First-principles data

Q: What does PBEsol give for Pb₂Cd₂SnSe₅(112̄0) surface (R3̄m) (film 8.4 angstroms in thickness)?
A: The computed band gap is 0.73 eV.

Q: What does PBEsol give for a Hg-on-In substitution in Au₂CuIn (I4̄m2) (substituted fraction x = 1/9)?
A: The energy of substitution is 0.57 eV.

Q: What does r²SCAN+D3(BJ)-ATM give for the neutral Sc vacancy (site 2 of 2) in YSc₂AlO₆ (R3) (supercell of 40 atoms)?
A: The total magnetization of the cell is 3 μB and the maximum atom-resolved spin moment is 0.450 μB.

Experimentally, K2O (Fm-3m) has a = 6.45 Å (anti-fluorite, 298 K) and a density of 2.32 g/cm³ (cubic, 293 K, listed as specific gravity).
Task: estimate the HSE06 result for antifluorite K2O (Fm-3m).
Answer: a-axis length 6.396 Å, ρ 2.391 g/cm3, nearest-neighbor distance averaged over all atoms 2.769 Å and average distance d_avg from K to the 4 nearest atoms 2.769 Å

Task: estimate the r²SCAN result for the neutral Pd vacancy (next to 7 Ni and 5 Pd) in CoPd₃Ni₄ (Pm) (supercell of 32 atoms).
Answer: average DOS within approximately ±0.4 eV of the Fermi level 1.009 states/eV per atom, degree of spin polarisation around EF -71.70 %, total magnetization of the cell 23.94 μB and maximum atom-resolved spin moment 2.133 μB

Task: estimate the PBEsol result for Cr₂CoGe (F4̄3m) (remark: doubtful).
Answer: Debye temperature from elastic constants 419.5 K

Q: What does HSE06 give for Pd₆Zn₂B (Fm3̄m) (remark: doubtful: it includes the strain energy of another functional's geometry)?
A: The E_form is -0.57 eV/atom.

Task: estimate the mTASK result for Ga₃AlP₂As₂ (Amm2).
Answer: computed widest gap in the density of states around EF 2.301 eV and computed gap between the highest occupied and lowest unoccupied levels 2.301 eV

Task: estimate the HSE06 result for a neutral Pb antisite on the Y site (8-fold site) in Y₅NiPb₃ (P6₃/mcm) (supercell of 36 atoms).
Answer: average DOS within approximately ±0.4 eV of the Fermi level 0.475 states/eV per atom

Q: What does r²SCAN give for a Sn-on-Al substitution in Ti₅Al₂C₃ MAX phase (substituted fraction x = 1/8)?
A: The average DOS within approximately ±0.4 eV of the Fermi level is 0.315 states/eV per atom.

Task: estimate the LDA result for Ba₄NaAgLi₂Te₄F₄ (I4̄2m) (remark: doubtful: it includes the strain energy of another functional's geometry).
Answer: energy of mixing ΔE_mix (reference states: Ba₂AgLiTe₂F₂ and Ba₂NaLiTe₂F₂, both in space group P4̄m2) 2.844 meV/atom

Task: estimate the r²SCAN+rVV10 result for SrIr₂In₂(100) surface (P4/nmm) (film 9.0 angstroms in thickness).
Answer: workfunction 3.99 eV